{"formula": "the reaction Ir(cyclo[CCHCHCHCH])(CH2CHCHCH2)* → Ir(CH2CHCHCH2)* + cyclo[CCHCHCHCH]* on Ir(100)", "xc": "rev-vdW-DF2", "r(Ir···C) of the scissile bond in the transition structure [angstrom]": 2.86, "magnitude of the imaginary frequency at the transition state in the rigid-slab approximation [1/cm]": 75, "transition-state net Bader charge of the adsorbate [e]": -0.38, "ΔE_ZPE‡ for the forward reaction [eV]": -0.05}